According to DFT-PBEsol, EuGeN2 (P3m1) (under uniaxial strain of +1.2% in the [1-100] direction) has a Fermi-surface average of v_F of 0.946 10⁵ m/s, a maximum site-projected spin moment of 6.372 Bohr magnetons, an elastic strain energy of 0.307 meV per atom and a tension-positive uniaxial stress of 0.506 GPa. At the rev-vdW-DF2 level, iron(II) chloride (Fm-3m) (remark: not the ground state) shows a Fermi-surface average of v_F of 0.429 10⁵ m/s, a spin polarization around the Fermi energy of -100 %, a maximum site-projected spin moment of 3.505 Bohr magnetons and an energy relative to the R-3m phase of 381.4 meV per atom. Experimentally, FeCl2 (hexagonal, R-3m) has an ordered moment of 4.4 μB (for Fe, neutron diffraction). According to TPSS, ordered AlAs0.5Sb0.5 (P4/mmm) (at a pressure of 1 GPa) (remark: doubtful) has a Fermi-surface average of v_F of 6.171 10⁵ m/s. At the rev-vdW-DF2 level, NiAl2 (P-3m1) (remark: doubtful) shows a Fermi-surface average of v_F of 5.724 10⁵ m/s. According to DFT-PBE, PbGe (I-4m2) has a Fermi-surface average of v_F of 11.19 10⁵ m/s. At the DFT-PBE level, VMnNiSi (F-43m) (at a pressure of 16 GPa) shows a Fermi-surface average of v_F of 1.740 10⁵ m/s, a spin polarization around the Fermi energy of 14.52 % and a maximum site-projected spin moment of 0.626 Bohr magnetons. At the vdW-DF-C09 level, NiCu (Pm-3m) shows a Fermi-surface average of v_F of 2.074 10⁵ m/s and a maximum site-projected spin moment of 0.157 Bohr magnetons. According to DFT-r2SCAN, L12 PdCu3 (Pm-3m) (initial symmetry P4/mmm, configuration 2) (remark: doubtful) has a Fermi-surface average of v_F of 6.783 10⁵ m/s. At the DFT-PBEsol level, simple cubic antimony shows a Fermi-surface average of v_F of 15.86 10⁵ m/s. According to DFT-PBE, Mn2OTe (R-3m) has a Fermi-surface average of v_F of 2.521 10⁵ m/s and a maximum site-projected spin moment of 3.699 Bohr magnetons. At the DFT-PBEsol level, L12 AuCu3 (Pm-3m) (+1.6% equibiaxial strain in (001)) (remark: doubtful) shows a Fermi-surface average of v_F of 8.254 10⁵ m/s. According to DFT-r2SCAN, europium digermanide (P6/mmm) has a Fermi-surface average of v_F of 3.637 10⁵ m/s and a maximum site-projected spin moment of 6.456 Bohr magnetons.